Crystal; Symmetry; System; Theory; Remark; Result; observed
fcc Ir(111) / Si-terminated fluorite CoSi2(111) junction; -; layers listed bottom to top, 13:7 commensurate supercell, up to 0.7% strain, close-packed directions misaligned by 5° between successive crystals; DFT-r2SCAN; an idealized interface; "d_int between the lower Ir and the upper CoSi2 1.85 Å; nearest-neighbour Ir–Si distance from the lower Ir to the upper CoSi2 2.26 Å; nearest-neighbour Ir–Co distance from the lower Ir to the upper CoSi2 2.57 Å"; -
L12 Rh3Ti; -; -; RPBE; -; lattice constant a 3.874 Å; a = 3.815 Å (77.5 to 80 at% Rh, annealed 600 to 1630 C)
C2H2/δ-Ni2Si(100) (Ni-terminated, axes b < a < c); -; -; optB88-vdW//rev-vdW-DF2; the same calculation in rev-vdW-DF2 missed its lab check on binding energies; "harmonic Gibbs free energy of adsorption at 10 Pa and 200 °C -0.69 eV; harmonic Gibbs free energy of adsorption at 10 Pa and 300 °C -0.42 eV; harmonic Gibbs free energy of adsorption at 10 Pa and 400 °C -0.16 eV"; -
NbCl5 adsorbed on hydroxylated monoclinic ZrO2(-111), with 4.5 bridging OH per nm²; -; coverage 0.75 per nm², intact; r2SCAN+rVV10; a bond of the surface opens; "Bader charge on the adsorbate (net, positive for electron loss) -0.45 e; vacuum level shift ΔE_vac due to adsorption 1.18 eV"; -
Si0.5Ge0.5(100)-(2×1):H (one H per dimer atom); -; etch step (*Ge)(*GeH)(*Si)SiH + H2O(g) → (*Ge)(*GeH)SiH(OH) + *SiH (H2O breaking the Si-Si back bond), reactant geometry at Si: r(Si–H) = 1.49, r(Si–Si) = 2.36, r(Si–Ge) = 2.40 and 2.45 Å, scissile bond 2.36 Å, A_cell = 1.22 nm²; rev-vdW-DF2//r2SCAN+rVV10; "not checked against measurements; one random arrangement of the alloy"; "ΔE_ads prior to reaction (< 0 when bound) -0.22 eV; ΔE (separated reactants → product) -0.13 eV; reaction energy from separated reactants to product at the most favorable site found -0.18 eV"; -
the gas-phase dissociation AlMe2(NH3) → AlMe2 + NH3; -; -; PBE0-D3(BJ)//ωB97X-D3(BJ); not checked against measurements; BDE at 0 K 0.86 eV; -
Ru(0001) with 1 ML of H in fcc sites; -; "surface Ru atom (bonded to 2 H and 9 Ru; level with the adsorbate-free surface's top heavy atom; one of 3 alike) beside reacted Ta(NMe2)5 (turned into C10H31N5Ta (with H from the slab, with no bond to the surface)), adsorbed at an areal density of 0.99/nm²"; PBEsol ΔSCF on r2SCAN+rVV10 geometries; "its lab check passed, but had no case like this; other products may be lower"; "Ru 3d5/2 XPS peak position on a Fermi-referenced binding-energy scale calibrated with one measured line 279.72 eV; binding energy offset of the ruthenium 3d5/2 photoemission peak from the substrate's own peak -0.27 eV"; -
PdF2 (palladium(II) fluoride); Pbca; -; r2SCAN+rVV10//rev-vdW-DF2; "open d shells are described poorly without a U; on a k-mesh that can miss the band edges"; computed bandgap 1.33 eV; -
an extra Sn atom in amorphous TaC; -; relaxed from the largest voids, mean over sites; DFT-r2SCAN; a learned potential made the glass; "QTAIM charge of Sn at the equilibrium position 0.17 e; Sn Bader volume at the local minimum 19.7 Å^3; local magnetic moment of Sn in the relaxed position 0.0 μ_B; d_min(Sn–X) at rest, X = any neighbouring atom 2.38 Å"; -
amorphous multicomponent oxide with In, Ga and Zn cations in a mole ratio of 2:1:2; -; "O atom (bonded to 2 In and 1 Zn; 3.55 Å from the defect) at an O vacancy holding one H (charge -1; as H on metal; the missing O was bonded to 3 In and 1 Ga; nearest metals Ga at 1.6 Å, In at 2.2 Å, In at 2.4 Å, In at 2.5 Å and Ga at 3.4 Å)"; DFT-r2SCAN; "not checked against measurements; a learned potential made the glass; the structure isn't a minimum in HSE06; it may ionize in a larger cell; metals trap two of the electrons, and in HSE06 such forms are almost never as stable as charge +1; without the cell's charged background, about 0.2 eV higher per unit of positive charge; with the core hole its sign may differ"; "O 1s XPS binding energy shift (initial-state approximation) referenced to the mean of all O sites in the defect-free film -0.39 eV; initial-state chemical shift of the O 1s XPS binding energy from the same atom's defect-free value 0.00 eV"; -
interstitial F at the coincidence interface of C54 TiSi2(001) with Si-terminated 3C-SiC(111); -; most stable site, one solute atom per 0.59 nm², matched at 3:7 surface cells, rotated by 10.7°, SiC strained by 1.6% and 1%, with a the shortest axis and c the longest; DFT-r2SCAN; an idealized interface, with no sites tried inside the SiC; "smallest F-Si spacing around the F solute 1.65 Å; smallest F-Ti spacing around the F solute 2.12 Å; q_Bader of the F solute -0.94 e; fluorine solute atomic volume from Voronoi analysis 13.6 Å^3"; -
hydroxylated monoclinic-phase HfO2 (001), bridging OH site density 7.6 per nm²; -; "reaction O-HfCl3* + H2O → O-HfCl2(OH)* + HCl (co-reactant's ligand exchange; following O-H* + HfCl4 → O-HfCl3* + HCl; the grafted Hf is bonded to two O and one OH of the surface; one surface proton has also moved), surface cell area 1.06 nm²"; rev-vdW-DF2//r2SCAN+rVV10; not checked against measurements; "adsorption energy of the reactant before it reacts (negative values mean binding) -1.05 eV; ΔE_rxn from the separated reactants to the separated products 0.31 eV; energy change from the separated reactants to the separated products, at the energetically preferred site found -0.08 eV"; -